Formula & Case & Method & Remark & Average ionization potential of the two surfaces [eV] & Electron affinity averaged over both surfaces [eV] & Calculated band gap (counting any surface states) [eV] \\
\hline
antipolar Pbca ZrO₂ (100) slab in vacuum (6 cation layers) & 1 adsorbed NH₃ per face per 27 Å² surface unit cell, indices based on a 10.1 × 5.3 × 5.1 Å unit cell & HSE06 on r²SCAN+rVV10 geometries & not checked against measurements; sensitive to the arrangement of H; the k-mesh can miss a band edge & 6.17 & 0.91 & 5.3 \\